Computed values

According to rVV10, a neutral arsenic vacancy (VAs) in Al4AsP3 (#25) (32-atom cell, from the pure elements) (remark: doubtful: it includes the strain energy of another functional's geometry) has a defect formation enthalpy ΔHf of 3.48 eV.
At the MACE-MPA-0 (machine-learned potential) level, NiSc3Zn2 (#123) shows a C44 of 53.47 GPa, a Poisson's ratio from the Hill-averaged bulk and shear moduli of 0.258, a polycrystalline longitudinal sound velocity of 5.205 km s⁻¹, a S-wave velocity of the polycrystalline material of 2.974 km s⁻¹ and a θD^el of 377.9 K.